* SrLaAuTe<sub>2</sub>S [Cmcm], (1 3 0) surface, top layer Au, then S, from the bulk band edges: HSE06 ionization energy 4.63 eV
* RbY(SeO3)Cl2 [P-1], (011) surface, ending in Cl over O, from the bulk band edges: r2SCAN ionization energy 7.66 eV
* Sc7Cl12 [R3], (11-20) surface, ending in Cl over Cl and Cl, from the bulk band edges: HSE06 ionization energy 4.65 eV
* Ca2GeB2O7 [P-421m], (100) surface, ending in O over Ca, from the bulk band edges: HSE06 ionization energy 7.32 eV
* SrTi<sub>2</sub>O<sub>5</sub> [C2], (1 0 0) surface, top layer O, then TiO, from the bulk band edges: r2SCAN ionization energy 6.33 eV
* BaZrSiO<sub>5</sub> [C2/c], (1 3 0) surface, top layer 2 O, then O, from the bulk band edges: HSE06 ionization energy 7.20 eV
* α-PbO2-type MgF<sub>2</sub>, (1 1 0) surface, top layer F, then Mg, from the bulk band edges: r2SCAN ionization energy 9.74 eV
* Gd<sub>2</sub>Cu(SO<sub>4</sub>)<sub>2</sub>(TeO<sub>3</sub>)<sub>2</sub> [P-1], (0 0 1) surface, top layer Gd, then O, from the bulk band edges: r2SCAN ionization energy 6.51 eV
* BaCa<sub>6</sub>O(PO<sub>4</sub>)<sub>4</sub> [R-3m], (11-20) surface, top layer 2 Ca, then 4 O, from the bulk band edges: r2SCAN ionization energy 4.30 eV
* BaPr<sub>2</sub>MnS<sub>5</sub> [I4/mcm], (0 0 1) surface, top layer a half-occupied layer of S, then BaMn, from the bulk band edges: r2SCAN (remark: 4f levels left out) ionization energy 6.03 eV
* Ba<sub>3</sub>Ti<sub>2</sub>O<sub>7</sub> [Fmm2], (0 1 0) surface, top layer BaO, then TiO<sub>2</sub>, from the bulk band edges: r2SCAN ionization energy 3.35 eV
* RbPbIO6 [P6322], (10-12) surface, ending in O over O, from the bulk band edges: r2SCAN ionization energy 7.20 eV
* KBe<sub>2</sub>B<sub>3</sub>O<sub>7</sub> [C2/c], (1 1 -2) surface, top layer KBeO, then Be, from the bulk band edges: r2SCAN ionization energy 6.82 eV
* zhangpeishanite (BaClF), (1 0 1) surface, top layer Cl, then F, from the bulk band edges: r2SCAN ionization energy 7.55 eV
* Cu<sub>2</sub>MgGeSe<sub>4</sub> [I-42m], (1 1 0) surface, top layer Se, then 2 Cu, from the bulk band edges: r2SCAN ionization energy 5.71 eV
* Bi<sub>6</sub>O<sub>8</sub>S [R-3], (01-12) surface, top layer BiO, then O, from the bulk band edges: HSE06 ionization energy 5.16 eV
* SrV<sub>2</sub>O<sub>5</sub> [Pmmn], (0 1 0) surface, top layer O, then V, O and SrO, from the bulk band edges: HSE06 ionization energy 6.23 eV
* CaV<sub>2</sub>O<sub>4</sub> [C222<sub>1</sub>], (0 0 1) surface, top layer O, then V, from the bulk band edges: r²SCAN+U ionization energy 4.34 eV
* CaAg<sub>2</sub>GeS<sub>4</sub> [I-42m], (1 0 0) surface, top layer 2 S, then CaAg<sub>2</sub>Ge, from the bulk band edges: HSE06 ionization energy 5.41 eV
* KTlO [C2/m], (3 1 -1) surface, top layer KTlO, then KTlO, from the bulk band edges: r2SCAN ionization energy 3.40 eV
* Pr(HF)(BF<sub>4</sub>)<sub>2</sub>F [P2<sub>1</sub>/m], (0 0 1) surface, top layer 2 F (out of HF<sub>3</sub>), then B, F, F, HF (out of HF<sub>3</sub>) and F, from the bulk band edges: HSE06 (remark: 4f levels left out) ionization energy 13.39 eV
* C5H3ClCuNS [P21/c], (001) surface, ending in H over H, C (out of CH), C (out of CN), Cl (out of CSCl), C, C, CS (out of CSCl), N (out of CN), H (out of CH), Cu and H, from the bulk band edges: r²SCAN+rVV10 ionization energy 4.42 eV
* C<sub>14</sub>H<sub>20</sub>CuN<sub>4</sub>O<sub>12</sub>Zn [P-1], (1 0 -2) surface, top layer a half-occupied layer of H<sub>4</sub>O<sub>2</sub>, then HO, from the bulk band edges: r²SCAN+rVV10 ionization energy 5.06 eV
* ordered Ga<sub>0.875</sub>Al<sub>0.125</sub>As [F-43m], (1 1 0) surface, top layer Ga<sub>3</sub>AlAs<sub>4</sub>, then Ga<sub>4</sub>As<sub>4</sub>, from the bulk band edges: r2SCAN ionization energy 5.17 eV
* celestine (SrSO<sub>4</sub>) [Pnma], (2 1 0) surface, top layer O, then O and SrSO<sub>2</sub>, from the bulk band edges: r2SCAN ionization energy 8.12 eV
* MgHg<sub>2</sub>Cd<sub>2</sub>Se<sub>5</sub> [I-4m2], (0 0 1) surface, top layer a half-occupied layer of Hg, then Se and Hg, from the bulk band edges: r²SCAN+rVV10 ionization energy 5.51 eV
* Mn(H<sub>2</sub>PO<sub>4</sub>)<sub>2</sub>·2H<sub>2</sub>O [P2<sub>1</sub>/c], (1 1 -1) surface, top layer H, then a half-occupied layer of O, O, H, P, H, H<sub>2</sub>O, O, a half-occupied layer of O, H, H, O, O and O, from the bulk band edges: HSE06 ionization energy 6.60 eV
* BaGa<sub>2</sub>O<sub>3</sub>S [Imm2], (0 1 0) surface, top layer 2 O, then 2 Ga, from the bulk band edges: HSE06 ionization energy 7.63 eV
* YBi(AsO<sub>4</sub>)<sub>2</sub> [I-4m2], (1 0 1) surface, top layer Bi, then 2 O, from the bulk band edges: r2SCAN ionization energy 6.01 eV
* ordered InAs<sub>0.25</sub>P<sub>0.75</sub> [P-43m], (1 1 0) surface, top layer In<sub>2</sub>AsP, then In<sub>2</sub>P<sub>2</sub>, from the bulk band edges: r²SCAN+rVV10 ionization energy 5.33 eV
* BaTe<sub>2</sub> [I4/mcm], (1 1 0) surface, top layer a half-occupied layer of Te, then Te, from the bulk band edges: r²SCAN+rVV10 ionization energy 4.63 eV
* larnite (Ca<sub>2</sub>SiO<sub>4</sub>), (0 0 1) surface, top layer CaO, then O, from the bulk band edges: HSE06 ionization energy 5.76 eV